## Ta at the Σ3 (112)[1-10] symmetric tilt grain boundary in fcc Ir, substituting for Ir, 5.52 solute atoms per nm²
r2SCAN results
remark: the solute's site lies off the boundary plane
minimum Ta-Ir internuclear distance: 2.70 angstrom
min. Ta-Ta interatomic distance, d_min: 2.72 angstrom
Bader charge on the tantalum solute: 1.52 e
segregation-induced normal expansion of the grain boundary, relative to the undecorated boundary: 0.08 angstrom